DFT results

crystal, symmetry, method, remark, result, experimental value
La3GaN, "Cmcm, #63", r2SCAN meta-GGA, the magnetic order is undecided, largest atomic moment 0.10 μB; magnetisation 0.08 T; size of the spin polarisation at Fermi level 28 %, -
Pr2Co2Al, "C2/c, #15", r2SCAN meta-GGA, 4f moments left out, largest atomic moment 1.25 μB; magnetisation 0.00 T; size of the spin polarisation at Fermi level 0.00 %; lead of parallel spins over the best other order -24 meV per magnetic atom, -
L21 Ni2MnGa, -, r2SCAN meta-GGA, -, largest atomic moment 3.66 μB; magnetisation 1.16 T; size of the spin polarisation at Fermi level 59 %; lead of parallel spins over the best other order 40 meV per magnetic atom, "ordered moment 3.05 μB (for Mn, 220 K, powder neutron diffraction), saturation magnetisation 0.603 T (Heusler, 290 K)"
Gd2Mn2O7, "Ima2, #46", r2SCAN meta-GGA, -, largest atomic moment 6.85 μB; magnetisation 0.00 T; lead of parallel spins over the best other order -2 meV per magnetic atom, -